DFT results

| formula | space group | case | functional | result |
|---|---|---|---|---|
| KNaZn2Sb2 (potassium sodium zinc antimonide) | P-3m1 | - | PET-OMat-S (machine-learned potential) | lowest optical phonon at the zone centre (negative if imaginary) 38.07 cm⁻¹ |
| LaCuS2 (lanthanum copper sulfide) | P3m1 | at 3 GPa | DFT (r2SCAN) | lowest optical phonon at the zone centre (negative if imaginary) 71.09 cm⁻¹; mean electronic relative permittivity 7.807; long-wavelength refractive index (mean over directions) 2.794; birefringence (extraordinary less ordinary index) 0.002 |
| BaCrNiAs2 (barium chromium nickel arsenide) | I-4m2 | at 12 GPa | DFT (PBEsol) | lowest optical phonon at the zone centre (negative if imaginary) 123.9 cm⁻¹ |
| Pd2B (palladium boride) | Pnnm | +1% uniaxial strain along [001] | PET-OMat-S (machine-learned potential) | lowest optical phonon at the zone centre (negative if imaginary) 72.03 cm⁻¹ |
| TaRuCoZn | F-43m | - | DFT (PBEsol) | lowest optical phonon at the zone centre (negative if imaginary) 174.9 cm⁻¹ |
| W4VC5 | P-6m2 | - | DFT (PBEsol) | lowest optical phonon at the zone centre (negative if imaginary) 90.03 cm⁻¹; resistivity from phonons at 300 K (in the basal plane) 20.21 μΩ cm; resistivity from phonons at 300 K (along c) 75.21 μΩ cm; electron-phonon coupling constant λ 0.299; electrons' mean free path at 300 K 9.484 nm |
| NaScPb2O6 (sodium scandium lead oxide) | R3 | +0.5% biaxial strain in the (10-10) plane | DFT (r2SCAN) | lowest optical phonon at the zone centre (negative if imaginary) 123.1 cm⁻¹; mean electronic relative permittivity 5.656; long-wavelength refractive index (mean over directions) 2.378 |
| Ca-La-Zn compound CaLa2Zn3 | P4/mmm | - | DFT (PBEsol) | lowest optical phonon at the zone centre (negative if imaginary) 65.98 cm⁻¹ |
| B19 PtV | - | +3% uniaxial strain along [001] | PET-OMAD-S (machine-learned potential) | lowest optical phonon at the zone centre (negative if imaginary) 88.88 cm⁻¹ |
| BiBaO2Cl | Cmcm | - | DFT (PBEsol) | lowest optical phonon at the zone centre (negative if imaginary) 75.73 cm⁻¹; mean lattice thermal conductivity at 300 K 3.053 W/(m K); mean lattice thermal conductivity at 300 K with a single isotope of each element 3.062 W/(m K) |
| Cs2ZnPbCl6 | Fm-3m | - | DFT (PBEsol) | lowest optical phonon at the zone centre (negative if imaginary) 18.36 cm⁻¹ |
| K2SrSnTe4 | I-42m | -0.75% uniaxial strain along [100] | DFT (PBEsol) | lowest optical phonon at the zone centre (negative if imaginary) 48.74 cm⁻¹ |